At the rev-vdW-DF2 level, Ru(acac)2(CO)2 adsorbed on Ru(10-15) precovered with 1.2 acac per nm² (1.69 nm² cell, acac: acetylacetonate) shows a net Bader charge on the adsorbate of -1.47 e, a work function change on adsorption of -0.07 eV and a highest harmonic wavenumber of the adsorbate of 3080 cm-1.
At the rev-vdW-DF2 level, MoCp2Cl2 adsorbed on Mo(110) precovered with 14.3 Al per nm² (A = 1.75 nm²) shows a net Bader charge on the adsorbate of -0.75 e, a work function change on adsorption of -1.38 eV and a highest harmonic wavenumber of the adsorbate of 3165 cm-1.
At the rev-vdW-DF2 level, the cyclo-C(CH2CH3)(O)CHCCCH adsorption structure on Ir(100) shows a net Bader charge on the adsorbate of -0.90 e, a work function change on adsorption (one adsorbate per 1.19 nm²) of -0.77 eV and a highest harmonic wavenumber of the adsorbate of 3077 cm-1.